First-principles data

| crystal | space group | functional | result |
|---|---|---|---|
| Ba₅PtAu₂O | #36 | r2SCAN meta-GGA | states at the Fermi level per eV per atom of its element (Ba 5d) 0.52; states at the Fermi level per eV per atom of its element (Pt 5d) 0.048; states at the Fermi level per eV per atom of its element (Au 5d) 0.020; states at the Fermi level per eV per atom of its element (O 2p) 0.048 |
| La₃Rh₃Ga₈ | #12 | r2SCAN meta-GGA | states at the Fermi level per eV per atom of its element (La 5d) 0.39; states at the Fermi level per eV per atom of its element (La 4f) 0.069; states at the Fermi level per eV per atom of its element (Rh 4d) 0.33; states at the Fermi level per eV per atom of its element (Ga 4s) 0.032; states at the Fermi level per eV per atom of its element (Ga 4p) 0.22 |